Calculated properties

Formula; Space group; Case; Method; Remark; Result
hexagonal Ti4GeC2S; P-6m2; -; LDA; -; E_f -1.18 eV/atom
orthorhombic Co2LuGe2; Fmmm; -; AM05; -; volume 14.9 Å^3/atom
CsPSSe2; Immm; -1.6% uniaxial strain along [100]; r2SCAN; -; wavenumber of the lowest-lying optical phonon at the Brillouin zone centre (negative if imaginary) 28.09 cm-1
rhombohedral YKS2; R-3m; -; HSE06; -; wavenumber of the lowest-lying optical phonon at the Brillouin zone centre (negative if imaginary) 102.8 cm-1
tetragonal Sc2EuO4I; P4/mmm; -; PBEsol; without LO-TO splitting; highest phonon wavenumber at q = 0 (without LO–TO splitting) 546 cm-1
orthorhombic SnCGeSi5; Pmm2; -; HSE06; -; E_f 0.31 eV/atom
rhombohedral ZnYPO; R-3m; [1-100], [11-20] shear strain component = +4.5%; PBEsol; -; "energy difference ΔE with respect to the unstrained lattice 6.233 meV atom⁻¹; shear stress component 2.765 GPa"
cubic TaRbF3; Pm-3m; -1.5% (001) biaxial strain; HSE06; doubtful; energy difference ΔE with respect to the unstrained lattice 1.278 meV atom⁻¹
rhombohedral Zn2HgBeS4; R3m; [1-100] axis strained by +1.5%, remaining dimensions unchanged; r2SCAN+D3(BJ)+SOC; -; calculated E_gap 1.38 eV
monoclinic Be2MgSeS2; Cc; uniaxially strained by +1.2% along [001]; r2SCAN; -; "energy difference ΔE with respect to the unstrained lattice 0.826 meV atom⁻¹; stress along the uniaxial loading direction (positive for tension) 1.236 GPa"
orthorhombic V3ScO4Br4; Fmm2; -; HISS; -; calculated E_gap 3.43 eV
monoclinic RbCsAs2F8; C2; -; PBEsol; -; calculated E_gap 4.70 eV
tetragonal Ni2Co4ScLaC2; I4/mmm; -; MS-PBEl; -; E_f -0.02 eV/atom
YClI2; C2/m; -; mBEEF; doubtful: it includes the strain energy of another functional's geometry; E_f -2.04 eV/atom
monoclinic CdZn2BeSeTe3; Pm; -; r2SCAN; -; E_f -0.57 eV/atom
monoclinic Ru2W2CN; Pm; -; vdW-DF2; -; volume 12.9 Å^3/atom